First-principles data

aqueous-phase transformation of octahedral [GaI2(H2O)4]⁺ (S = 0) into trigonal bipyramidal [GaI2(H2O)3]⁺ (S = 0), H₂O(l) used to balance the equation / r²SCAN-D4/SMD//B3LYP-D4 with no outer waters (remark: not checked against measurements) / standard Gibbs energy change at 25 °C 2.7 kJ/mol